First-principles data

an independent-particle absorption spectrum (r²SCAN+U, shifted to HSE06's gap) gives cubic calcium iron titanium oxide CaFe3Ti4O12 [Im-3, no. 204] (gap: HSE06, wavelength: 589, thickness: 500) a calculated height of the onset of absorption above the band gap of 0.32 eV, a refractive index at 589 nm of 2.66 and a birefringence at 589 nm of 0.000. the study of a defect (r²SCAN, against HSE06's band edges) gives a Li-for-Mg substitution in tetragonal magnesium tin phosphide MgSnP2 [I-42d, no. 122] a defect's formation energy in mid-gap, under the growth that favours it of 0.76 eV.